DFT results

## zinc blende GaAs, point defect Zr_Ga, lowest-energy configuration for each charge state
DFT-r2SCAN results
elastic dipole P at charge +1, Fermi level at the valence band maximum, with Pij = P δij (positive for expansion of the host): 6.8 eV

## zinc blende InP (F-43m), point defect Zr_In, lowest-energy configuration for each charge state
DD-r2SCAN results
elastic dipole P at charge +1, Fermi level at the valence band maximum, with Pij = P δij (positive for expansion of the host): 1.7 eV

## ZnTe (F-43m), point defect Va_Te, lowest-energy configuration for each charge state
DFT-HSE06 results
remark: not checked against measurements
elastic dipole P at charge +2, Fermi level at the valence band maximum, with Pij = P δij (positive for expansion of the host): 9.4 eV

## zinc-blende GaP (F-43m), interstitial Ar, in the lowest form on its migration path
DFT-PBEsol results
remark: not checked against measurements
triply degenerate eigenvalue of the elastic dipole tensor (q = 0, > 0 for dilatation of the crystal): 14.1 eV